Calculated properties

Al4PtCo3 (Im-3m) / EAM (force field) / volume per atom: 13.3 Å³ per atom
LiPt4Sc5 (P4/mmm) / MACE-MPA-0 (machine-learned potential) / G_VRH: 35.46 GPa / VRH Young's modulus: 93.55 GPa / C11: 128.7 GPa / C12: 85.43 GPa / C13: 62.86 GPa / C33: 106.9 GPa
C2H8Cl2N4S2Zn (P-1) / TM (remark: doubtful: it includes the strain energy of another functional's geometry) / ΔEf: -0.40 eV/atom
AsCl5 (C2/m), at 1.5 GPa / GW (G₀W₀@r2SCAN) / calculated smallest valence-to-conduction band gap at the same k-point: 3.067 eV
Al4CO4 (Cmc21), +1% biaxial strain in the (001) plane / HSE06 hybrid DFT / calculated smallest valence-to-conduction band gap at the same k-point: 5.237 eV / energy relative to the unstrained structure: 2.069 meV/atom / avg. in-plane stress (+ = tension): 2.578 GPa
Ag2Mn3Ir (Pm) / r2SCAN meta-GGA / DOS near EF (about ±0.2 eV): 0.512 states/eV per atom / spin polarisation near the Fermi level: -26.93 % / maximum site-projected spin moment: 4.232 μ_B
Ge3Sn4 (P-3m1) / r2SCAN meta-GGA / unit cell dimension a: 4.118 Å / lattice parameter c: 11.78 Å / mass per unit volume: 6.646 g/cm3 / nearest-neighbor distance averaged over all atoms: 2.856 Å
PtIr (I4_1/amd) / HSE06 hybrid DFT / volume per atom: 14.5 Å³ per atom
PtNi6Au (P4/mmm) / DFT (PBEsol) / unit cell dimension a: 3.620 Å / lattice parameter c: 7.233 Å / mass per unit volume: 13.04 g/cm3 / nearest-neighbor distance averaged over all atoms: 2.538 Å / shortest Ni–neighbor distance in the first coordination shell: 2.531 Å / maximum distance from Ni to its first-shell neighbors: 2.586 Å
Hg2PbSSe2 (P3m1) / HSE06 hybrid DFT / DOS near EF (about ±0.2 eV): 0.092 states/eV per atom
GaZr4Si (I422) / DFT (PBEsol) / C33: 226.4 GPa / C44: 101.1 GPa / νH: 0.240 / polycrystalline longitudinal sound velocity: 5.861 km s⁻¹ / isotropic aggregate VS: 3.426 km s⁻¹ / elastic-constant Debye temperature TD: 421.9 K
InAgCoMg (P-42m), on the lattice of MgIrAgIn / r2SCAN meta-GGA / net magnetic moment μ: 0.37 μB per atom
AuGaCl4 (P-1), on the lattice of HgGaCl4 / rev-vdW-DF2 / nearest-neighbor distance averaged over all atoms: 2.223 Å / mean bond length between the Au site and its 2 nearest neighbours: 2.345 Å
Ga2Se2S (R3m) / sX-LDA (remark: doubtful: the cells may differ in a second way, such as a distortion that only some of them made, so their differences needn't come from the stated change) / calculated smallest valence-to-conduction band gap at the same k-point: 1.591 eV / direction-averaged hole mass mh (harmonic mean): 0.674 m0
La2S2Te (Immm) / rSCAN / calculated smallest valence-to-conduction band gap at the same k-point: 2.518 eV
CaBaAsH (P6_3mc) / r2SCAN meta-GGA / calculated band gap: 1.99 eV
RbIBr2 (R-3m), +2.4% uniaxial strain along [0001], other dimensions held / r2SCAN meta-GGA / average electron effective mass: 0.84 m0
WC-type TaN, +4.5% shear strain between [1-100] and [11-20] / r2SCAN+SOC / DOS near EF (about ±0.2 eV): 0.016 states/eV per atom
NiMoV2 (P4/mmm) / HSE06 hybrid DFT / DOS near EF (about ±0.2 eV): 0.919 states/eV per atom / average Fermi velocity: 2.818 10⁵ m/s
Al4PtRu3 (Pmmm) / r2SCAN meta-GGA / volume per atom: 13.4 Å³ per atom
Zn6Pb2Se4Te3S (Fmm2) / r2SCAN meta-GGA (remark: doubtful) / direction-averaged hole mass mh (harmonic mean): 0.911 m0
CrAs2 (Pnn2), at 2.5 GPa / r2SCAN meta-GGA / maximum site-projected spin moment: 2.732 μ_B
Sc4InAl2N7 (R-3m), at 1.5 GPa / r2SCAN meta-GGA / relative volume change: -0.663 %
C6H4F8N2O6 (P-1), +1.6% biaxial strain in the (100) plane, other dimensions held / r2SCAN+rVV10 / energy relative to the unstrained structure: 0.508 meV/atom / avg. in-plane stress (+ = tension): 0.471 GPa
GaZn3Ni4Mn4Nb4 (P-43m) / r2SCAN meta-GGA / DOS near EF (about ±0.4 eV): 0.567 states/eV per atom / G_VRH: 75.39 GPa / VRH Young's modulus: 201.2 GPa / C11: 262.2 GPa / C12: 171.9 GPa / C44: 106.3 GPa
Ga2InTeSe2, sheet / WC / average electron effective mass: 0.16 m0
Ga3Sc5 (P6_3/mcm), on the lattice of Sc5Pb3 / r2SCAN meta-GGA / nearest-neighbor distance averaged over all atoms: 2.940 Å / mean bond length between the Ga site and its 11 nearest neighbours: 3.175 Å
Li5PS4Cl2 (Amm2) / DFT-LDA / calculated band gap: 2.54 eV
Cu5V4O12 (C2/c) / r2SCAN meta-GGA / maximum site-projected spin moment: 0.914 μ_B
ordered Zn0.5Cd0.5Bi4 (P-1) / DFT (PBEsol) / mass per unit volume: 9.524 g/cm3 / nearest-neighbor distance averaged over all atoms: 2.909 Å / unit cell dimension a: 6.031 Å / length of lattice vector b: 6.510 Å / lattice parameter c: 8.366 Å / average distance from the Bi site to its first coordination shell: 3.010 Å
BaHgCu2P2 (P-3m1) / OFR2 / volume per atom: 19.3 Å³ per atom
Ga6Al2Sc (P6/mmm) / rSCAN (remark: doubtful: the k-mesh, or the interpolation on it, may be too coarse) / DOS near EF (about ±0.2 eV): 0.360 states/eV per atom